Calculated properties

atomic Ir adsorbed on Al/Ir-terminated IrAl(110) precovered with 6.8 Al(CH3) per nm², 1.02 nm² cell by rev-vdW-DF2 (remark: the layer rearranges into a higher form than its reference, and a lower one may exist) -> shortest Ir–Al bond length between adsorbate and surface 2.40 Å, shortest bond from adsorbate Ir to surface Ir 2.91 Å
clean W(110), surface W atom (bonded to 10 W, and to O and C of the adsorbate; level with the adsorbate-free surface's top heavy atom; one of 2 alike) beside reacted COS (split into CO (on W) and S (on W)), coverage 0.88 per nm² by PBEsol ΔSCF on r2SCAN+rVV10 geometries (remark: its lab check passed, but had no case like this; other products may be lower) -> binding energy of the W 4f7/2 photoemission line (zero at the Fermi level, calibrated using one measured line) 31.32 eV, W 4f7/2 binding energy shift relative to the substrate peak -0.07 eV